| Formula | Symmetry | System | Theory | Remark | Energy of formation [eV/atom] |
|---|---|---|---|---|---|
| CsSnF₂Br | Cm, no. 8 | - | HSE06 | doubtful: it includes the strain energy of another functional's geometry | -2.14 |
| PdPtS₄ | Fdd2, no. 43 | - | r²SCAN | - | -0.22 |
| Ti₂Sn₃Se₁₀ | C2/m, no. 12 | 2D slab, 1 layer | r2SCAN+D3(BJ) | - | -0.65 |
| Zr2TaWSi2 | Pmn21 | - | TM | doubtful: it includes the strain energy of another functional's geometry | -0.83 |